* LaPd12Bi3 [P4/mmm]: r2SCAN n(Bi 6s) per atom summed over filled states 1.7, occupied Bi 6s band center relative to the Fermi level -11.49 eV, n(Bi 6p) per atom summed over filled states 3.0, occupied Bi 6p band center relative to the Fermi level -4.65 eV
* Pd2Pt4Bi [C2/m]: r2SCAN n(Bi 6p) per atom summed over filled states 3.0, occupied Bi 6p band center relative to the Fermi level -4.75 eV
* TlSrI3 [Cmcm]: r2SCAN+rVV10 n(Tl 6s) per atom summed over filled states 2.0, centre of gravity of the occupied Tl 6s states with respect to the top of the valence band -3.69 eV, n(Tl 6p) per atom summed over filled states 0.9, n(I 5p) per atom summed over filled states 5.6, centre of gravity of the occupied I 5p states with respect to the top of the valence band -1.12 eV
* YBiO2S [P2_1/m]: r2SCAN n(Y 4d) per atom summed over filled states 1.4, centre of gravity of the occupied Y 4d states with respect to the top of the valence band -3.38 eV, n(Bi 6s) per atom summed over filled states 1.8, centre of gravity of the occupied Bi 6s states with respect to the top of the valence band -9.05 eV, n(Bi 6p) per atom summed over filled states 1.5, centre of gravity of the occupied Bi 6p states with respect to the top of the valence band -4.20 eV
* Y2Zn3Ge [Pmm2]: r2SCAN n(Ge 4p) per atom summed over filled states 3.6, occupied Ge 4p band center relative to the Fermi level -2.66 eV
* RhAu2Bi4 [C2/m]: r2SCAN+rVV10 n(Rh 4d) per atom summed over filled states 8.5, occupied Rh 4d band center relative to the Fermi level -2.44 eV, n(Au 5d) per atom summed over filled states 9.7, occupied Au 5d band center relative to the Fermi level -4.62 eV, n(Bi 6s) per atom summed over filled states 1.9, occupied Bi 6s band center relative to the Fermi level -11.02 eV
* AlW2MoO8 [P2/c]: r2SCAN+U n(Al 3p) per atom summed over filled states 0.6, centre of gravity of the occupied Al 3p states with respect to the top of the valence band -6.03 eV, n(W 5d) per atom summed over filled states 3.2, centre of gravity of the occupied W 5d states with respect to the top of the valence band -4.90 eV, n(Mo 4d) per atom summed over filled states 4.0, centre of gravity of the occupied Mo 4d states with respect to the top of the valence band -2.90 eV
* Ta4VGe3 [I4/mcm]: r2SCAN n(Ge 4p) per atom summed over filled states 3.0, occupied Ge 4p band center relative to the Fermi level -4.17 eV
* Sc2MgCo9 [R-3m]: r2SCAN n(Sc 3d) per atom summed over filled states 2.0, occupied Sc 3d band center relative to the Fermi level -2.32 eV, n(Co 3d) per atom summed over filled states 7.8, occupied Co 3d band center relative to the Fermi level -2.82 eV
* Fe3Cr2Sn(PO4)6 [P1]: r2SCAN+U n(Fe 3d) per atom summed over filled states 5.6, occupied Fe 3d band center relative to the Fermi level -7.90 eV, n(Cr 3d) per atom summed over filled states 4.1, occupied Cr 3d band center relative to the Fermi level -3.43 eV, n(Sn 5s) per atom summed over filled states 0.6, occupied Sn 5s band center relative to the Fermi level -10.90 eV
* Sr3Au2Bi2 [C2/m]: r2SCAN+rVV10 n(Au 5d) per atom summed over filled states 9.8, occupied Au 5d band center relative to the Fermi level -4.36 eV, n(Bi 6s) per atom summed over filled states 1.8, occupied Bi 6s band center relative to the Fermi level -10.82 eV, n(Bi 6p) per atom summed over filled states 4.4, occupied Bi 6p band center relative to the Fermi level -2.11 eV
* HfTiMoNi [F-43m]: r2SCAN n(Ni 3d) per atom summed over filled states 8.8, occupied Ni 3d band center relative to the Fermi level -2.30 eV
* ordered Sn0.5Si0.5F3 [Fm-3m]: r2SCAN n(F 2p) per atom summed over filled states 5.6, centre of gravity of the occupied F 2p states with respect to the top of the valence band -3.62 eV
* KInZrCl6 [P-31c]: r2SCAN+rVV10 n(Cl 3p) per atom summed over filled states 5.5, centre of gravity of the occupied Cl 3p states with respect to the top of the valence band -2.76 eV
* NaAgCeCl6 [P-31c]: r2SCAN+rVV10 n(Ag 4d) per atom summed over filled states 9.9, centre of gravity of the occupied Ag 4d states with respect to the top of the valence band -1.65 eV, n(Ce 5d) per atom summed over filled states 1.9, n(Ce 4f) per atom summed over filled states 1.0, centre of gravity of the occupied Ce 4f states with respect to the top of the valence band -1.60 eV, n(Cl 3p) per atom summed over filled states 5.4
* La5Ru2Au2 [Cmce]: r2SCAN n(La 5d) per atom summed over filled states 2.1, occupied La 5d band center relative to the Fermi level -2.05 eV, n(La 4f) per atom summed over filled states 0.2, occupied La 4f band center relative to the Fermi level -1.64 eV, n(Ru 4d) per atom summed over filled states 7.4, occupied Ru 4d band center relative to the Fermi level -1.87 eV